Calculated properties

With rev-vdW-DF2, we obtain for Al(CH3)Cp adsorbed on Al-terminated NiAl(100) (remark: an adsorbate's ring lies on the surface, and has nearly left its metal) a shortest bond from adsorbate Al to surface Al of 2.78 Å, a shortest bond from adsorbate C to surface Al of 2.03 Å, a longest Al-C bond length within the adsorbate of 2.02 Å and a longest C-C bond length within the adsorbate of 1.56 Å.
Calculations on Al(N(CH3)2)3 adsorbed on Al-terminated θ-CuAl2(001) precovered with 15.9 Al per nm² (slab cell with a surface area of 1.83 nm²) with rev-vdW-DF2 (remark: an adsorbed state may be short-lived) yield a shortest bond from adsorbate Al to surface Al of 2.57 Å, a shortest bond from adsorbate N to surface Al of 1.98 Å, a longest Al-N bond length within the adsorbate of 2.02 Å and a longest C-N bond length within the adsorbate of 1.49 Å.